r2SCAN predicts that monoclinic Ni4VGe [C2/m, no. 12] has an elastic constant (C46) of -30.8 GPa.